r²SCAN+U+rVV10 run on BiI3-type FeCl3(10-14) surface, Cl-terminated, with FeCl2 beneath, from the bulk band edges finished: ionization energy = 8.1 eV
DFT-HSE06 run on Mg2NF(101) surface [No. 141], F-terminated, with Mg beneath, from the bulk band edges finished: ionization energy = 4.3 eV
r²SCAN+rVV10 run on C6H8Li2O4 [P-1], (001) surface, ending in H over H and 2 H, from the bulk band edges finished: CBM depth below vacuum = 0.6 eV
DFT-r2SCAN run on C16 NiZr2, neutral Vac_{Ni} defect, in the nickel-rich limit finished: E_form = 1.9 eV